DFT results

K3BrCl2 (No. 164) was studied in DFT-HSE06, where its calculated direct band gap equals 5.80 eV.
Within DFT-r2SCAN, ScAlCO (No. 186) is found to have a shear modulus of elasticity of 128 GPa and a tensile modulus of 312 GPa.
A neutral vacancy on the Cu sublattice (VCu) in AgCuInGaTe4 (No. 82) (Cu-rich conditions) was studied in DFT-r2SCAN, where its energy of formation equals 0.24 eV.
Sn2Sb2Te4S (No. 164) was studied in DFT-r2SCAN, where its bulk modulus B_0 equals 26 GPa.